Calculated properties

Hf3V2S10 [P-3m1, #164], on the lattice of Hf3V2Se10; PBE+D3(BJ); net spin moment: 0.13 μB per atom
BiFeO2S [P4mm, #99], +4.5% uniaxial strain along [110], other dimensions held; GGA-PBE; net spin moment: 0.00 μB per atom
Mn2FePtZn4 [Pmmm, #47], -1% uniaxial strain along [100]; GGA-PBEsol; net spin moment: 1.04 μB per atom
Fe2Co2PdNi3 [Pmm2, #25]; LDA (VWN); net spin moment: 1.37 μB per atom
Ni2SiO4 spinel, spins ferromagnetic; GGA-PBE; net spin moment: 0.57 μB per atom
CuF2, 2D sheet, on the lattice of AgF2; r²SCAN; net spin moment: 0.33 μB per atom
Cs3FeF6 [Fm-3m, #225]; PBE+U; net spin moment: 0.50 μB per atom
half-Heusler NiMnSb [F-43m]; r²SCAN; net spin moment: 1.35 μB per atom [measured: saturation moment per atom = 1.31 μB (cubic)]
SrCaTiMnO6 [Pmmm, #47], -0.75% biaxial strain in the (001) plane; RPBE; net spin moment: 0.30 μB per atom
CaCoNiP2 [I-4m2, #119]; GGA-PBEsol; net spin moment: 0.15 μB per atom
Heusler MnPd2Ge [Fm-3m, #225]; PW91; net spin moment: 1.01 μB per atom [measured: saturation moment per atom = 0.8 μB (L21, spontaneous magnetisation at 4.2 or 5 K)]
AgCo [P-6m2, #187]; SCAN; net spin moment: 0.88 μB per atom
Sb2V2O7 [Imma, #74]; PBE+U; net spin moment: 0.00 μB per atom
HfVTi2O8 [Cmmm]; r2SCAN+rVV10; net spin moment: 0.08 μB per atom
RbCuScN2 [P-4m2, #115]; r²SCAN; net spin moment: 0.19 μB per atom
Ca7MnIr2O12 [R32]; PBE+U; net spin moment: 0.27 μB per atom
BaSrCrBiSe6 [F-43m, #216]; AM05; net spin moment: 0.23 μB per atom
EuPd2Si2 [I4/mmm, #139]; GGA-PBEsol; net spin moment: 1.36 μB per atom
FeCoB2 [I-4m2, #119]; GGA-PBEsol; net spin moment: 0.40 μB per atom
PtNi2 [Immm, #71]; GGA-PBEsol; net spin moment: 0.56 μB per atom
La2FeAl3 [R-3m]; LDA (VWN); net spin moment: 0.35 μB per atom
AuFeO2 [C2/m]; GGA-PBEsol; net spin moment: 0.00 μB per atom
Nb2RuIrO8 [Cmmm, #65], +1.5% uniaxial strain along [010]; GGA-PBE; net spin moment: 0.08 μB per atom
Fe5CuSe6 [R-3, #148], +0.5% biaxial strain in the (0001) plane; GGA-PBE; net spin moment: 0.87 μB per atom
FeGa2Te4 [P-42m, #111], +2% biaxial strain in the (001) plane; GGA-PBEsol (remark: not the ground state); net spin moment: 0.55 μB per atom
VNbO4 [Cmmm, #65], +1% biaxial strain in the (010) plane; vdW-DF-cx; net spin moment: 0.31 μB per atom
MnSbS3 [R-3], -2.4% biaxial strain in the (0001) plane, other dimensions held; HSE; net spin moment: 0.00 μB per atom
SrMnV2O8 [P21/m, #11]; r²SCAN; net spin moment: 0.25 μB per atom
CoAuCuIn [F-43m, #216]; GGA-PBE; net spin moment: 0.16 μB per atom
PdCo2 [P-3m1, #164]; r²SCAN; net spin moment: 1.36 μB per atom
Co5Pt2Cu [P3m1, #156], +1.5% biaxial strain in the (0001) plane; DFT-LDA; net spin moment: 1.09 μB per atom
Co3PdPt3 [R3], on the lattice of Co3PdNi3; revPBE; net spin moment: 0.93 μB per atom